Simulation summary

Experimentally, InF3 (R-3c) has a = 5.419, c = 14.43 Å (VF3 type). GGA-PBE predicts that InF$_{3}$ [R$\bar{3}$c, no. 167] has an a of 5.544 angstrom and a lattice constant c of 14.62 angstrom.